Calculations on the reactant complex of the gas-phase ligand exchange WBr5 + Al(CH3)3 → W(CH3)Br4 + Al(CH3)2Br (doublet) with ωB97X-D3(BJ) yield an Al-Br internuclear distance for the bond formed in going from reactants to products of 2.71 Å and a MBO of the Al–Br bond that forms in the reaction of 0.28.